Simulation summary

crystal, system, theory, remark, result
amorphous As2Se3, "reaction As-As + H2 → As-H + H-As of one molecule with one As-As bond, at one 2.51 Å bond picked for a low transition state and as typical, with the attacked As bonded to 1 Se and 2 As, and the leaving As to 2 Se and 1 As at angles of 89° and 107° to the bond", rev-vdW-DF2 on r²SCAN+rVV10 geometries, the same calculation in r2SCAN+rVV10 missed its lab check on reaction energies; a learned potential made the glass, reaction energy relative to the gas-phase molecule and the pristine glass (negative = exothermic) 0.60 eV
reaction cyclo[CH2CH2CH2CHCHCH]* → chd* + H* on Si/Ti-terminated Ti5Si3(0001), "chd: 1,3-cyclohexadiene", r²SCAN+rVV10//rev-vdW-DF2, "not checked against measurements; run without spin, with rev-vdW-DF2's change with spin added; the program warned about an electronic state", "reaction energy E_rxn, non-interacting separate adsorbates -1.15 eV"